Simulation summary

r2SCAN with half a core hole gives an O atom (neighbours Ga at 1.83 Å (which has 4 O), In at 2.03 Å (5 O), In at 2.24 Å (6 O)) in amorphous In-Ga oxide (In:Ga = 1:1) (defect-free, quenched sample 5, 1 eV broadening, energy scale calibrated to ZnO's measured peak) (remark: not checked against measurements; a learned potential made the glass) an O K-edge σ_abs at peak 1 of 3 of 1.16 Mb, an O K-edge absorption cross section at the 2nd of 3 peaks of 0.64 Mb and a σ_abs at the 3rd of 3 O K-edge peaks of 0.44 Mb.

r2SCAN with half a core hole gives an O atom (neighbours Ga at 1.77 Å (which has 4 O), Ga at 1.78 Å (4 O)) in amorphous Ga-Zn oxide (Ga:Zn = 1:1) (defect-free, quenched sample 8, 1 eV broadening, energy scale calibrated to ZnO's measured peak) (remark: not checked against measurements; a learned potential made the glass) an O K-edge σ_abs at peak 1 of 3 of 1.20 Mb, an O K-edge absorption cross section at the 2nd of 3 peaks of 0.56 Mb and a σ_abs at the 3rd of 3 O K-edge peaks of 0.55 Mb.

r2SCAN with a full core hole gives an O atom (neighbours Ga at 1.85 Å (which has 4 O), Zn at 1.90 Å (4 O), Zn at 2.07 Å (5 O)) in a-InGaZnO4 (cooling rate 3 K/ps) (pristine, quenched model 5, 1 eV broadening, energies calibrated against the measured ZnO peak) (remark: not checked against measurements; a learned potential made the glass) an O K-edge σ_abs at peak 1 of 3 of 1.41 Mb, an O K-edge absorption cross section at the 2nd of 3 peaks of 0.54 Mb and a σ_abs at the 3rd of 3 O K-edge peaks of 0.46 Mb.

r2SCAN with half a core hole gives an O atom (neighbours Ga at 1.90 Å (which has 5 O), In at 2.05 Å (6 O), In at 2.07 Å (6 O)) in amorphous In-Ga-Zn oxide (In:Ga:Zn = 2:1:1) (defect-free, quenched sample 8, 1 eV broadening, energy scale calibrated to ZnO's measured peak) (remark: not checked against measurements; a learned potential made the glass) an O K-edge σ_abs at peak 1 of 2 of 0.84 Mb and an O K-edge absorption cross section at the 2nd of 2 peaks of 1.20 Mb.

LAK with a full core hole on r2SCAN geometries gives an O atom (neighbours Ga at 1.87 Å (which has 4 O), Zn at 1.99 Å (4 O), Zn at 2.12 Å (4 O), Zn at 2.16 Å (4 O)) in a-GaZnO (Ga:Zn = 1:2) (pristine, quenched model 1, 1 eV broadening, energies calibrated against the measured ZnO peak) (remark: not checked against measurements; a learned potential made the glass) an O K-edge σ_abs at peak 1 of 2 of 1.55 Mb and an O K-edge absorption cross section at the 2nd of 2 peaks of 0.50 Mb.

r2SCAN with half a core hole gives an O atom (neighbours Zn at 1.95 Å (which has 4 O), Zn at 1.96 Å (4 O), Zn at 2.01 Å (4 O), Zn at 2.07 Å (4 O)) in a-GaZnO (Ga:Zn = 1:5) (pristine, quenched model 6, 1 eV broadening, energies calibrated against the measured ZnO peak) (remark: not checked against measurements; a learned potential made the glass) an O K-edge σ_abs at peak 1 of 2 of 1.06 Mb and an O K-edge absorption cross section at the 2nd of 2 peaks of 0.96 Mb.

LAK with a full core hole on r2SCAN geometries gives an O atom (neighbours Ga at 1.80 Å (which has 5 O), Ga at 1.89 Å (6 O), In at 2.14 Å (6 O)) in a-InGaO (In:Ga = 1:2) (pristine, quenched model 2, 1 eV broadening, energies calibrated against the measured ZnO peak) (remark: not checked against measurements; a learned potential made the glass) an O K-edge σ_abs at peak 1 of 2 of 1.11 Mb and an O K-edge absorption cross section at the 2nd of 2 peaks of 0.80 Mb.

r2SCAN with half a core hole gives an O atom (neighbours Zn at 1.93 Å (which has 4 O), Zn at 1.95 Å (4 O), Zn at 1.98 Å (4 O), In at 2.29 Å (6 O)) in amorphous In-Zn oxide (In:Zn = 1:1) (defect-free, quenched sample 5, 1 eV broadening, energy scale calibrated to ZnO's measured peak) (remark: not checked against measurements; a learned potential made the glass) an O K-edge σ_abs at peak 1 of 4 of 0.89 Mb, an O K-edge absorption cross section at the 2nd of 4 peaks of 1.15 Mb, a σ_abs at the 3rd of 4 O K-edge peaks of 0.73 Mb and an O K-edge absorption cross section at the 4th of 4 peaks of 0.52 Mb.

r2SCAN with a full core hole predicts that an O atom (of a hydroxyl; neighbours Ga at 1.95 Å (which has 4 O), In at 2.20 Å (5 O), In at 2.35 Å (6 O); H at 0.990 Å; 0.99 Å from the defect) at interstitial H (charge +1; as a hydroxyl; nearest metals Ga at 2.4 Å, In at 2.5 Å, In at 2.8 Å, In at 2.9 Å and In at 3.0 Å) in amorphous indium gallium zinc oxide with an atomic ratio of In:Ga:Zn = 3:2:1 (spectrum broadened by 1 eV, photon energies calibrated using the experimental ZnO peak) (remark: not checked against measurements; a learned potential made the glass) has an absorption cross-section at the only O K-edge peak of 1.40 Mb.

r2SCAN with half a core hole gives an O atom (neighbours Zn at 1.98 Å (which has 4 O), In at 2.10 Å (6 O), Zn at 2.11 Å (5 O), In at 2.15 Å (7 O)) in a-InZnO (In:Zn = 2:1) (pristine, quenched model 4, 1 eV broadening, energies calibrated against the measured ZnO peak) (remark: not checked against measurements; a learned potential made the glass) an O K-edge σ_abs at peak 1 of 3 of 1.15 Mb, an O K-edge absorption cross section at the 2nd of 3 peaks of 0.88 Mb and a σ_abs at the 3rd of 3 O K-edge peaks of 0.58 Mb.

r2SCAN with a full core hole predicts that an O atom (neighbours Zn at 1.92 Å (which has 4 O), Zn at 2.01 Å (4 O), Zn at 2.03 Å (4 O), Zn at 2.18 Å (5 O)) in a-InZnO (In:Zn = 1:5) (pristine, quenched model 5, 1 eV broadening, energies calibrated against the measured ZnO peak) (remark: not checked against measurements; a learned potential made the glass) has an O K-edge σ_abs at peak 1 of 4 of 0.98 Mb, an O K-edge absorption cross section at the 2nd of 4 peaks of 0.85 Mb, a σ_abs at the 3rd of 4 O K-edge peaks of 0.51 Mb and an O K-edge absorption cross section at the 4th of 4 peaks of 0.50 Mb.

r2SCAN with a full core hole gives an O atom (neighbours Ga at 1.80 Å (which has 4 O), In at 2.07 Å (6 O), In at 2.10 Å (6 O)) in amorphous In-Ga-Zn oxide (In:Ga:Zn = 10:1:1) (defect-free, quenched sample 6, 1 eV broadening, energy scale calibrated to ZnO's measured peak) (remark: not checked against measurements; a learned potential made the glass) an O K-edge σ_abs at peak 1 of 4 of 1.28 Mb, an O K-edge absorption cross section at the 2nd of 4 peaks of 0.85 Mb, a σ_abs at the 3rd of 4 O K-edge peaks of 0.67 Mb and an O K-edge absorption cross section at the 4th of 4 peaks of 0.34 Mb.

LAK with a full core hole on r2SCAN geometries predicts that an O atom (neighbours Ga at 1.82 Å (which has 4 O), Ga at 1.84 Å (4 O), Zn at 2.00 Å (4 O)) in amorphous Ga-Zn oxide (Ga:Zn = 5:1) (defect-free, quenched sample 7, 1 eV broadening, energy scale calibrated to ZnO's measured peak) (remark: not checked against measurements; a learned potential made the glass) has an O K-edge σ_abs at peak 1 of 2 of 1.25 Mb and an O K-edge absorption cross section at the 2nd of 2 peaks of 0.82 Mb.

r2SCAN with half a core hole gives an O atom (neighbours In at 2.14 Å (which has 5 O), In at 2.20 Å (6 O), In at 2.26 Å (6 O), In at 2.27 Å (5 O); 3.6 Å from the defect) at an O vacancy (charge +2; the missing O was bonded to 3 In; nearest metals In at 2.3 Å, In at 2.4 Å, In at 2.8 Å, In at 3.6 Å and In at 3.6 Å) in amorphous In-Ga-Zn oxide (In:Ga:Zn = 4:1:1) (1 eV broadening, energy scale calibrated to ZnO's measured peak) (remark: not checked against measurements; a learned potential made the glass; includes a lasting rearrangement of the glass) an O K-edge σ_abs at peak 1 of 2 of 1.00 Mb and an O K-edge absorption cross section at the 2nd of 2 peaks of 1.04 Mb.

r2SCAN with a full core hole predicts that an O atom (neighbours Zn at 2.00 Å (which has 4 O), In at 2.05 Å (5 O), In at 2.13 Å (6 O), Zn at 2.18 Å (5 O)) in amorphous indium gallium zinc oxide with an atomic ratio of In:Ga:Zn = 2:1:3 (pristine, quenched model 6, 1 eV broadening, energies calibrated against the measured ZnO peak) (remark: not checked against measurements; a learned potential made the glass) has an O K-edge σ_abs at peak 1 of 2 of 1.06 Mb and an O K-edge absorption cross section at the 2nd of 2 peaks of 1.21 Mb.

r2SCAN with half a core hole gives an O atom (neighbours Ga at 1.84 Å (which has 4 O), Ga at 1.87 Å (4 O), Zn at 2.06 Å (2 O); 3.32 Å from the defect) at an O vacancy (charge 0; the missing O was bonded to 2 Ga and 2 Zn; nearest metals Zn at 1.6 Å, Zn at 1.6 Å, Ga at 1.9 Å, Ga at 2.5 Å and Ga at 3.5 Å) in a-GaZnO (Ga:Zn = 2:1) (spectrum broadened by 1 eV, photon energies calibrated using the experimental ZnO peak) (remark: not checked against measurements; a learned potential made the glass) an O K-edge σ_abs at peak 1 of 3 of 1.10 Mb, an O K-edge absorption cross section at the 2nd of 3 peaks of 1.15 Mb and a σ_abs at the 3rd of 3 O K-edge peaks of 0.45 Mb.

r2SCAN with half a core hole gives an O atom (neighbours Ga at 1.86 Å (which has 5 O), Ga at 1.90 Å (4 O), In at 2.12 Å (6 O)) in amorphous indium gallium zinc oxide with an atomic ratio of In:Ga:Zn = 2:3:1 (pristine, quenched model 6, 1 eV broadening, energies calibrated against the measured ZnO peak) (remark: not checked against measurements; a learned potential made the glass) an O K-edge σ_abs at peak 1 of 3 of 1.29 Mb, an O K-edge absorption cross section at the 2nd of 3 peaks of 0.81 Mb and a σ_abs at the 3rd of 3 O K-edge peaks of 0.89 Mb.

LAK with a full core hole on r2SCAN geometries gives the mean spectrum of 8 random O atoms in a-InZnO (In:Zn = 5:1) (pristine, quenched model 2, 1 eV broadening, energies calibrated against the measured ZnO peak) (remark: not checked against measurements; a learned potential made the glass) an O K-edge σ_abs at peak 1 of 3 of 0.91 Mb, an O K-edge absorption cross section at the 2nd of 3 peaks of 0.62 Mb and a σ_abs at the 3rd of 3 O K-edge peaks of 0.62 Mb.

r2SCAN with a full core hole predicts that an O atom (neighbours In at 2.05 Å (which has 5 O), In at 2.06 Å (5 O), In at 2.10 Å (6 O)) in a-InGaO (In:Ga = 3:1) (pristine, quenched model 7, 1 eV broadening, energies calibrated against the measured ZnO peak) (remark: not checked against measurements; a learned potential made the glass) has an O K-edge σ_abs at peak 1 of 4 of 0.95 Mb, an O K-edge absorption cross section at the 2nd of 4 peaks of 0.56 Mb, a σ_abs at the 3rd of 4 O K-edge peaks of 0.76 Mb and an O K-edge absorption cross section at the 4th of 4 peaks of 0.39 Mb.

r2SCAN with half a core hole predicts that an O atom (neighbours Zn at 1.94 Å (which has 4 O), Zn at 1.98 Å (4 O), Zn at 2.01 Å (4 O), Zn at 2.17 Å (5 O); 2.06 Å from the defect) at an O vacancy (charge +2; the missing O was bonded to 4 Zn; nearest metals Zn at 1.9 Å, Zn at 2.0 Å, Zn at 2.2 Å, Zn at 2.5 Å and Zn at 3.4 Å) in amorphous indium gallium zinc oxide with an atomic ratio of In:Ga:Zn = 1:1:4 (spectrum broadened by 1 eV, photon energies calibrated using the experimental ZnO peak) (remark: not checked against measurements; a learned potential made the glass; includes a lasting rearrangement of the glass) has an O K-edge σ_abs at peak 1 of 2 of 1.27 Mb and an O K-edge absorption cross section at the 2nd of 2 peaks of 0.73 Mb.

r2SCAN with a full core hole predicts that the mean spectrum of 8 random O atoms in a-InGaO (In:Ga = 2:1) (pristine, quenched model 3, 1 eV broadening, energies calibrated against the measured ZnO peak) (remark: not checked against measurements; a learned potential made the glass) has an O K-edge σ_abs at peak 1 of 2 of 0.96 Mb and an O K-edge absorption cross section at the 2nd of 2 peaks of 0.73 Mb.

r2SCAN with half a core hole gives an O atom (neighbours Ga at 1.81 Å (which has 4 O), Zn at 2.01 Å (3 O), In at 2.43 Å (6 O), In at 2.51 Å (6 O); 3.15 Å from the defect) at an O vacancy (charge 0; the missing O was bonded to 3 In and 1 Zn; nearest metals In at 1.7 Å, Zn at 1.8 Å, In at 2.1 Å, In at 2.6 Å and Zn at 3.5 Å) in amorphous indium gallium zinc oxide with an atomic ratio of In:Ga:Zn = 2:1:2 (spectrum broadened by 1 eV, photon energies calibrated using the experimental ZnO peak) (remark: not checked against measurements; a learned potential made the glass) an O K-edge σ_abs at peak 1 of 2 of 1.17 Mb and an O K-edge absorption cross section at the 2nd of 2 peaks of 0.88 Mb.

r2SCAN with half a core hole predicts that an O atom (neighbours Ga at 1.87 Å (which has 4 O), Ga at 1.90 Å (4 O), Ga at 2.03 Å (4 O); 2.38 Å from the defect) at an O vacancy (charge 0; the missing O was bonded to 1 In and 2 Ga; nearest metals Ga at 1.4 Å, In at 1.7 Å, Ga at 2.6 Å, Ga at 3.5 Å and Ga at 3.5 Å) in amorphous In-Ga oxide (In:Ga = 1:5) (1 eV broadening, energy scale calibrated to ZnO's measured peak) (remark: not checked against measurements; a learned potential made the glass; includes a lasting rearrangement of the glass) has an O K-edge σ_abs at peak 1 of 3 of 1.01 Mb, an O K-edge absorption cross section at the 2nd of 3 peaks of 1.11 Mb and a σ_abs at the 3rd of 3 O K-edge peaks of 0.47 Mb.

r2SCAN with a full core hole gives an O atom (neighbours Zn at 1.93 Å (which has 4 O), Zn at 1.98 Å (4 O), Zn at 2.05 Å (4 O), In at 2.23 Å (6 O)) in a-InZnO (In:Zn = 1:2) (pristine, quenched model 4, 1 eV broadening, energies calibrated against the measured ZnO peak) (remark: not checked against measurements; a learned potential made the glass) an O K-edge σ_abs at peak 1 of 2 of 1.07 Mb and an O K-edge absorption cross section at the 2nd of 2 peaks of 0.50 Mb.

r2SCAN with a full core hole predicts that an O atom (neighbours Ga at 1.84 Å (which has 4 O), Zn at 1.92 Å (4 O), In at 2.20 Å (6 O)) in amorphous In-Ga-Zn oxide (In:Ga:Zn = 2:2:1) (defect-free, quenched sample 7, 1 eV broadening, energy scale calibrated to ZnO's measured peak) (remark: not checked against measurements; a learned potential made the glass) has an O K-edge σ_abs at peak 1 of 3 of 1.03 Mb, an O K-edge absorption cross section at the 2nd of 3 peaks of 0.84 Mb and a σ_abs at the 3rd of 3 O K-edge peaks of 0.53 Mb.